{"formula": "cubic Y2O3", "sg": "Ia-3", "case": "Hf–N complex (Hf_Y–N_O), charge -1, spin 1/2, on the Y site with 6 O at a mean 2.28 Å, about C1 symmetry, nucleus: Y with 6 O at 2.25 to 2.38 Å, 3.8 Å from the atom with the most spin", "xc": "PBEsol on HSE06 geometries", "remark": "hardly checked against measurements for such a metal; the orbital term is left out, and may be large; the isotropic part lacks core polarization", "isotropic ⁸⁹Y hyperfine coupling a [MHz]": -23.7, "axial ⁸⁹Y hyperfine coupling b (A∥ = a + 2b) [MHz]": -2.31}
{"formula": "monoclinic ZrO2", "case": "La–Y complex (La_Zr–Y_Zr), charge -1, spin 1/2, about C1 symmetry, nucleus: Y with 7 O at 2.16 to 2.48 Å, part of the defect, 2.17 Å from the atom with the most spin", "xc": "DFT-HSE06", "remark": "this charge is never the stable one; the isotropic part lacks core polarization", "isotropic ⁸⁹Y hyperfine coupling a [MHz]": 8.05, "axial ⁸⁹Y hyperfine coupling b (A∥ = a + 2b) [MHz]": -0.51}